Computed values

When the (10-11) surface plane of titanium (space group P6/mmm) is calculated with DFT-r2SCAN, the vacuum work function is 4.00 eV. Measurements on Ti (P63/mmc) find a work function of 4.3 eV (approximate value).

When the (111) surface plane of AcIr$_{2}$ (space group Fd-3m) is calculated with DFT-r2SCAN, the vacuum work function is 2.75 eV.

We ran DFT-r2SCAN on the (211) surface plane of HfZn (space group Pm-3m) and found that its vacuum work function is 3.89 eV.

We ran DFT-r2SCAN on the (114) surface plane of Au$_{3}$Cd (space group I4/mmm) and found that its vacuum work function is 4.83 eV.

We ran DFT-r2SCAN on the (010) surface of VWMo (space group Fmm2) and found that its vacuum work function is 4.74 eV.

We ran DFT-r2SCAN on the (112) surface plane of YRu$_{2}$B$_{2}$C (space group I4/mmm) and found that its vacuum work function is 4.17 eV.

We ran DFT-r2SCAN on the (110) surface of YPd2Sn (space group Fm-3m) and found that its vacuum work function is 3.45 eV.

We ran r2SCAN+rVV10 on the (100) surface plane of rock-salt yttrium antimonide and found that its vacuum work function is 4.13 eV.

When the (110) surface plane of NbTc (space group Pm-3m) is calculated with DFT-r2SCAN, the vacuum work function is 4.55 eV.

When the (100) surface plane of Zr$_{3}$Tl (space group Pm-3n) is calculated with DFT-r2SCAN, the vacuum work function is 3.45 eV.

We ran DFT-r2SCAN on the (10-10) surface plane of hexagonal close-packed ruthenium and found that its vacuum work function is 4.77 eV. In the lab, it shows a work function of 4.6 eV (single crystal, (10-10) face, recommended from several methods).

We ran DFT-r2SCAN on the (112) surface plane of ditantalum silicide (space group I4/mcm) and found that its vacuum work function is 4.08 eV.

When the (110) surface plane of ScTiRh$_{2}$ (space group Fm-3m) is calculated with DFT-r2SCAN, the vacuum work function is 4.11 eV.

We ran DFT-r2SCAN on the (021) surface plane of YPb$_{2}$ (space group Cmcm) and found that its vacuum work function is 4.06 eV.

We ran DFT-r2SCAN on the (110) surface of LuNbOs2 (space group P4/mmm) and found that its vacuum work function is 4.19 eV.

When the (111) surface plane of La$_{3}$Ga (space group Pm-3m) is calculated with DFT-r2SCAN, the vacuum work function is 2.99 eV.

When the (101) surface plane of LaMgAl (space group Pnma) is calculated with DFT-r2SCAN, the vacuum work function is 3.09 eV.

We ran DFT-r2SCAN on the (101) surface of tetragonal Mo2B (space group I4/mcm) and found that its vacuum work function is 4.02 eV.

When the (103) surface plane of ScPd$_{2}$Si$_{2}$ (space group I4/mmm) is calculated with DFT-r2SCAN, the vacuum work function is 4.35 eV.

When the (10-11) surface of YNi2 (space group P6/mmm) is calculated with DFT-r2SCAN, the vacuum work function is 3.76 eV.

We ran DFT-r2SCAN on the (010) surface plane of ScMgIn (space group Cmmm) and found that its vacuum work function is 3.83 eV.

When the (111) surface plane of Y$_{2}$RhPd (space group Fm-3m) is calculated with DFT-r2SCAN, the vacuum work function is 3.19 eV.

We ran DFT-r2SCAN on the (110) surface plane of ZrNbRu$_{2}$ (space group Fm-3m) and found that its vacuum work function is 4.29 eV.

We ran DFT-r2SCAN on the (001) surface plane of YAu$_{2}$Si$_{2}$ (space group I4/mmm) and found that its vacuum work function is 4.36 eV.

When the (100) surface plane of NaCl-type thorium monoantimonide is calculated with r2SCAN+rVV10, the vacuum work function is 3.48 eV.

We ran DFT-r2SCAN on the (111) surface plane of NiRhP (space group P4/nmm) (spin polarization neglected) and found that its vacuum work function is 5.05 eV.

When the (100) surface of VRe3 (space group Pm-3n) is calculated with DFT-r2SCAN, the vacuum work function is 4.60 eV.

When the (110) surface plane of ScRh$_{2}$Sn (space group Fm-3m) is calculated with DFT-r2SCAN, the vacuum work function is 4.07 eV.

We ran DFT-r2SCAN on the (110) surface plane of Cu3Au-type La$_{3}$In and found that its vacuum work function is 2.78 eV.

We ran DFT-r2SCAN on the (11-20) surface plane of δ-Pd$_{2}$Al$_{3}$ and found that its vacuum work function is 4.77 eV.

We ran DFT-PBE on the (010) surface plane of barium monogermanide (space group Cmcm) and found that its vacuum work function is 1.77 eV.

When the (210) surface plane of B2 YMg is calculated with DFT-r2SCAN, the vacuum work function is 3.28 eV.